Calculated properties

Formula  System  Functional  Remark  ¹⁷O quadrupolar coupling constant C_Q [MHz]
amorphous InGaZnO$_{4}$  O atom (bonded to 1 In and 2 Ga; 2.47 Å from the defect) at an O vacancy holding two H (charge 0; as two H on metals; the missing O was bonded to 2 Ga and 1 Zn; nearest metals Ga at 1.7 Å, Ga at 1.9 Å, Zn at 2.0 Å, Zn at 3.8 Å and In at 3.9 Å)  LAK on r2SCAN geometries  such values missed their lab check; a learned potential made the glass  6.49